| Compound | Space group | Case | Method | Remark | Result | observed |
|---|---|---|---|---|---|---|
| Rh3Co4(11-20) slab | No. 166 | film thickness 5.2 Å | PBEsol | - | surface energy per unit area 2.68 J m⁻² | - |
| Zr2O(001) slab | No. 58 | film thickness 9.6 Å | r²SCAN | - | surface energy per unit area 1.83 J m⁻² | - |
| VAu8 | I4/mmm | (001) surface, 4.0 Å film | r²SCAN | not the ground state | mean nearest-neighbor separation 2.825 angstrom; extent of the slab's atomic coordinates along the surface normal 1.995 angstrom; shortest nearest-neighbor distance 2.794 angstrom | - |
| In3Al2PSb4 | Cm | - | MACE-MPA-0 (machine-learned potential) | - | Hill shear modulus 21.02 GPa; Young's modulus E in the Hill approximation 55.07 GPa; Poisson's ratio (Hill) 0.310; estimated Vickers hardness (empirical correlation) 3.173 GPa; isotropic aggregate VP 3.940 km/s; vt (polycrystal) 2.066 km/s | - |
| Y2RhAl8 | No. 123 | - | PET-OMat-S (machine-learned potential) | - | bulk modulus B0 86 GPa | - |
| ordered K0.8Na0.2At | No. 166 | neutral point defect At(K) (site 2 of 2), 30 atoms per supercell, pure elements as reference | HSE06 | doubtful: it includes the strain energy of another functional's geometry | formation energy E_f 3.63 eV | - |
| Si8C7Ge | No. 25 | point defect N(C) (site 2 of 5), on 1 of 14 sublattice sites | r2SCAN-L | - | mean density of states in a window of roughly ±0.4 eV centred on EF 0.103 states/eV per atom | - |
| Sc10Ge4N3 | No. 139 | neutral point defect V(N) (site 2 of 2), 34-atom supercell | r2SCAN+D3(BJ) | - | mean density of states in a window of roughly ±0.4 eV centred on EF 0.651 states/eV per atom | - |
| RhBi4(110) slab | No. 125 | film thickness 6.6 Å | HSE06 | - | theoretical band gap 0.00 eV | bulk RhBi4 (hexagonal): band gap = 0 eV (a metal, no gap) |
| Pd6ZnSi(100) slab | No. 139 | film thickness 6.1 Å | rev-vdW-DF2 | - | E_vac − EF 5.10 eV | - |
| Zr2ZnIn(100) slab | No. 139 | film thickness 6.5 Å | LDA | - | mean density of states in a window of roughly ±0.2 eV centred on EF 1.150 states/eV per atom | - |
| CsKMgPb | Ama2 | Na substituting for K, 1 in 8 | GW (G₀W₀@r2SCAN) | - | theoretical largest energy gap near the Fermi level 0.221 eV; theoretical energy of the lowest unoccupied state relative to the highest occupied state 0.221 eV | - |
| CaMg3O4 | Pmmm | N substituting for O (site 2 of 3), 1 in 16 | LDA | - | net magnetic moment of the simulation cell (spin only) 0.998 μB; largest atomic spin magnetic moment 0.464 μB | - |
| In3PAs2 | No. 6 | point defect Ge(P) (site 1 of 2), on 1 of 4 sublattice sites | r2SCAN+rVV10 | - | substitution energy 1.44 eV | - |
| ZrPdIn2 | No. 123 | - | r²SCAN | - | mean density of states in a window of roughly ±0.4 eV centred on EF 0.418 states/eV per atom | - |
| MnS2 | No. 166 | isolated sheet, 2L | rVV10 | - | net magnetic moment μ 0.98 μB/atom | - |
| CaMgSi2P4(100) slab | No. 82 | film thickness 12.6 Å | PBEsol | - | CBM depth below vacuum 4.38 eV | - |
| La2YScO6(010) slab | No. 14 | film thickness 11.8 Å | HSE06 | - | ionization energy 6.27 eV | - |
| Fe2PtAu | - | (110)-oriented film, ≈8-Å-thick layer | r²SCAN | - | E_vac − EF 4.91 eV | - |
| LiAgAl2Se4 | No. 121 | neutral point defect V(Al), 40-atom supercell | AM05 | doubtful: the moment doesn't fit the electron count, so bands are partly filled on this k-mesh | net magnetic moment of the simulation cell (spin only) 2.473 μB; largest atomic spin magnetic moment 0.185 μB | - |
| Y3ScAl4(110) slab | No. 123 | film thickness 12.4 Å | r²SCAN | - | E_vac − EF 3.54 eV | - |
| TiNbSi | Ima2 | - | TPSS | - | mean density of states in a window of roughly ±0.4 eV centred on EF 0.639 states/eV per atom | - |
| V3Ag2 | No. 69 | - | r²SCAN | - | lattice constant a 4.274 angstrom; b-axis lattice constant 4.279 angstrom; unit cell dimension c 16.28 angstrom; volumetric mass density 8.224 g cm⁻³; mean nearest-neighbor separation 2.625 angstrom; mean nearest-neighbour (NN) distance of vanadium for a coordination number of 8 2.597 angstrom | - |
| LaRhGa3 | I4mm | - | PBEsol | - | softest optical mode frequency at q = 0 (negative if unstable) 68.41 cm-1 | - |
| Cu2AlGaSeTe3 | No. 8 | - | MACE-MPA-0 (machine-learned potential) | - | atomic volume 26.9 Å³ per atom | - |
| TiS2 | - | point defect Bi(S) in a sheet, on 1 of 24 sublattice sites | MS1 | doubtful | E_vac − EF 4.96 eV | - |
| Ag5Cu3 | No. 166 | - | BEEF-vdW | - | mean density of states in a window of roughly ±0.4 eV centred on EF 0.288 states/eV per atom | - |
| Ca9In4(101) slab | No. 87 | film thickness 14.7 Å | MS-B86bl | - | E_vac − EF 2.53 eV | - |
| Mg3N2 | Ia-3 | Se substituting for Mg, 1 in 24 | HSE06 | - | lattice constant a 9.968 angstrom; ⟨dNN⟩ (dopant site, 4-fold coordination) 2.266 angstrom; volumetric strain based on volume per atom 1.452 % | - |
| CsZnBr3(001) slab | No. 12 | film thickness 5.8 Å | r²SCAN | - | ionization energy 6.65 eV | - |
| InGaP2 | R-3m | (11-20) surface, 8.0 Å film | HSE06 | - | surface energy per unit area 0.71 J m⁻² | - |
| Ca2SnO4 | Pbam | - | GW (G₀W₀@HSE06) | - | theoretical largest energy gap near the Fermi level 5.243 eV; theoretical energy of the lowest unoccupied state relative to the highest occupied state 5.243 eV | band gap = 5.05 eV |